r2SCAN+rVV10 gives BaGa2As2 in P2_1/c, No. 14 a D_calc of 5.56 g/cc, a formation energy ΔE_cp relative to the most competing phases of -30 meV atom⁻¹ and an atomization energy per atom of 3.70 eV per atom. When BaGa2As2 (phase not stated) is measured, the density is 5.53 g/cm³ (200 K, calculated from X-ray cell).
r2SCAN0 predicts that Mg7NiSc16O32 in P-43m has a D_calc of 3.67 g/cc and a formation energy ΔE_cp relative to the most competing phases of 63 meV atom⁻¹.
hybrid DFT (HSE06) gives Ca4Ti3SnSi4O20 in P-1, No. 2 a D_calc of 3.79 g/cc and a formation energy ΔE_cp relative to the most competing phases of 2 meV atom⁻¹.
r2SCAN+D4 predicts that Y3N2 in P-3m1, No. 164 has a D_calc of 5.35 g/cc, a formation energy ΔE_cp relative to the most competing phases of 37 meV atom⁻¹ and a DOS(E_F) of 0.30 per eV per atom.
r2SCAN+rVV10 predicts that BaZn2Sb2 in Pnma, No. 62 has a D_calc of 6.21 g/cc, a formation energy ΔE_cp relative to the most competing phases of -58 meV atom⁻¹ and an atomization energy per atom of 2.90 eV per atom.
DFT (r2SCAN) predicts that MgCd2Se2S in Cmc2_1, No. 36 has a D_calc of 4.55 g/cc, a formation energy ΔE_cp relative to the most competing phases of 34 meV atom⁻¹ and an atomization energy per atom of 3.01 eV per atom.
DFT (r2SCAN) gives FePd3 in I4/mmm, No. 139 a D_calc of 10.81 g/cc, a formation energy ΔE_cp relative to the most competing phases of 6 meV atom⁻¹, an atomization energy per atom of 4.39 eV per atom and a DOS(E_F) of 0.46 per eV per atom.
DFT (r2SCAN) predicts that La2ZrO5 in Pnma, No. 62 has a D_calc of 5.95 g/cc, a formation energy ΔE_cp relative to the most competing phases of 20 meV atom⁻¹ and an atomization energy per atom of 7.21 eV per atom.
DFT (r2SCAN) gives La2Fe2Ge2N in C2/m, No. 12 a D_calc of 6.86 g/cc, a formation energy ΔE_cp relative to the most competing phases of 4 meV atom⁻¹, an atomization energy per atom of 5.03 eV per atom and a DOS(E_F) of 0.38 per eV per atom.
DFT (r2SCAN) gives Zr6C2O in Pnnm, No. 58 a D_calc of 6.48 g/cc, a formation energy ΔE_cp relative to the most competing phases of 69 meV atom⁻¹, an atomization energy per atom of 6.90 eV per atom and a DOS(E_F) of 0.68 per eV per atom.
DFT (r2SCAN) predicts that Ba8BiRh7F40 in P-1, No. 2 has a D_calc of 5.19 g/cc, a formation energy ΔE_cp relative to the most competing phases of 87 meV atom⁻¹ and an atomization energy per atom of 4.51 eV per atom.
hybrid DFT (HSE06) gives CrZn15Ge16P32 in I-4, No. 82 a D_calc of 4.09 g/cc and a formation energy ΔE_cp relative to the most competing phases of 13 meV atom⁻¹.